{"compound": "ω-Fe", "space_group": "P6/mmm", "method": "r²SCAN+SOC", "net spin moment [Bohr magnetons per atom]": 2.8, "experiment": "Fe (phase not stated): saturation moment per atom = 2.22 μB (bulk crystalline)"}
{"compound": "MgAcGeBr", "space_group": "R-3m", "system": "at 1.5 GPa", "method": "r²SCAN+D3(BJ)", "ΔV/V [%]": -4.513}
{"compound": "Mo3C2", "space_group": "C2/m", "method": "GGA-PBEsol", "electron-phonon coupling constant λ": 1.032, "mean free path l_e of conduction electrons at room temperature [nm]": 2.050}
{"compound": "Al3As2Sb", "space_group": "I-4m2", "system": "-1.5% isotropic strain within the (001) plane", "method": "GGA-PBEsol", "strain energy per atom [meV/atom]": 3.531, "average in-plane stress (tensile positive) [GPa]": -1.529}
{"compound": "Mo3S5Te", "space_group": "Cm", "method": "DD-PBE0", "computed E_gap [eV]": 1.1}
{"compound": "Pd5Al", "space_group": "C2/m", "system": "with the lattice vectors of Pd5Sn", "method": "r²SCAN", "⟨d_NN⟩ [Å]": 2.775, "Al-site bond length averaged over the 12 nearest neighbours [Å]": 2.799}
{"compound": "L12 CrPd3", "space_group": "Pm-3m", "method": "GGA-PBEsol", "near-Fermi-level density of states (DOS, window half-width ≈ 0.4 eV) [states/eV per atom]": 1.154, "maximum site-projected spin moment [Bohr magnetons]": 3.022}
{"compound": "NbTaW4", "space_group": "Cmmm", "method": "optB86b-vdW", "mean atomic volume [A^3/atom]": 16}